First-principles data

| formula | symmetry | case | theory | remark | surface energy [J/m2] | experimental value |
|---|---|---|---|---|---|---|
| CdHgTe2 | P3m1 | (11-20) surface, 11.5 Å film | GGA-PBE | doubtful: it includes the strain energy of another functional's geometry | 0.1 | - |
| chalcopyrite P$_2$SiZn (110) | I$\bar{4}$2d | film thickness 5.7 Å | SevenNet-0 (machine-learned potential) | - | 0.7 | - |
| Nb2AsP | Pc | (010) surface, 4.8 Å film | GGA-PBEsol | doubtful: it includes the strain energy of another functional's geometry | 2.0 | - |
| rock salt CGe (001) | - | film thickness 15.2 Å | GGA-PBEsol | - | 0.9 | - |
| AlIn$_5$N$_6$ (10$\bar{1}$0) | P31m | film thickness 10.4 Å | GGA-PBEsol | - | 1.5 | - |
| HfSiC2 | R3m | (11-20) surface, 6.6 Å film | GGA-PBE | - | 1.5 | - |
| Hf2CoCuGe2 | R3m | (11-20) surface, 8.2 Å film | PET-OMat-S (machine-learned potential) | - | 1.8 | - |
| Al$_4$GaP$_5$ (11$\bar{2}$0) | R3m | film thickness 3.9 Å | SCAN | doubtful: it includes the strain energy of another functional's geometry | 0.8 | - |
| delta-NbNi$_3$ (100) | - | film thickness 8.4 Å | r²SCAN | - | 2.4 | - |
| AcH$_2$ (111) | Fm$\bar{3}$m | film thickness 16.9 Å | GGA-PBEsol | - | 0.7 | - |
| rock salt CTi (001) | - | film thickness 8.6 Å | SevenNet-0 (machine-learned potential) | - | 1.9 | CTi (Fm-3m): mean surface energy = 1.19 J/m² (polycrystal) |
| VNbO4 | Imm2 | (100) surface, 5.9 Å film | GGA-PBEsol | - | 0.5 | - |
| TiNiSi-type CoMnSi (100) | - | film thickness 5.7 Å | GGA-PBE | - | 2.2 | - |
| w-InN (10$\bar{1}$0) | - | film thickness 15.5 Å | PET-OMat-S (machine-learned potential) | - | 1.2 | - |
| InO$_3$Sc (11$\bar{2}$0) | R3c | film thickness 10.8 Å | r²SCAN | - | 1.6 | - |
| ClMg$_2$P (11$\bar{2}$0) | P$\bar{6}$m2 | film thickness 9.0 Å | GGA-PBEsol | - | 0.2 | - |
| rock salt NiO (001) | - | film thickness 6.3 Å | SevenNet-l3i5 (machine-learned potential) | not the ground state | 1.3 | - |
| HfSi$_4$Ti (010) | Amm2 | film thickness 7.2 Å | GGA-PBEsol | doubtful: it includes the strain energy of another functional's geometry | 2.3 | - |
| InN$_3$Ti$_2$ (10$\bar{1}$0) | P$\bar{3}$m1 | film thickness 8.0 Å | GGA-PBEsol | - | 1.7 | - |
| YScInN3 | Imm2 | (010) surface, 9.4 Å film | LDA | doubtful: it includes the strain energy of another functional's geometry | 1.2 | - |
| CoGeNiSi (001) | P2$_1$ | film thickness 13.6 Å | GGA-PBEsol | - | 1.6 | - |
| face-centered cubic Pd (110) | - | film thickness 6.9 Å | MEAM (force field) | - | 1.7 | Pd (fcc, Fm-3m): mean surface energy = 2.1 J/m² |
| As$_2$GaIn (11$\bar{2}$0) | P3m1 | film thickness 8.4 Å | GGA-PBEsol | doubtful: it includes the strain energy of another functional's geometry | 0.5 | - |
| FeMnNi$_2$ (110) | Pmmm | film thickness 8.3 Å | LDA (VWN) | doubtful: it includes the strain energy of another functional's geometry | 2.4 | - |